Calculated properties

- B4 Mo1 Th1 (No. 65): r2SCAN optical dielectric constant (real part, 633 nm) 8.4, absorptive part ε_2 of the complex permittivity for 633 nm light 16